At the DFT (PBEsol) level, Sn4Ge2SeTe5 (space group P3m1) (+1.5% biaxial strain in the (0001) plane) shows a strain energy per atom of 2.956 meV atom⁻¹ and an average of the two in-plane principal stresses (tension taken as positive) of 1.090 GPa. According to DFT (PBE), TiVC2 (space group R-3m) has a density of electronic states g(E) within roughly 0.2 eV on either side of the Fermi level of 0.418 states/eV per atom. At the DFT (PBEsol) level, zinc-blende gallium bismuthide (space group F-43m) shows an average volume per atom of 31.7 Å3/atom. At the DFT (LDA) level, rock-salt ScAs (space group Fm-3m) (-1% biaxial strain in the (001) plane) (remark: without LO-TO splitting) shows a highest-frequency Γ mode without LO–TO splitting of 273 cm⁻¹.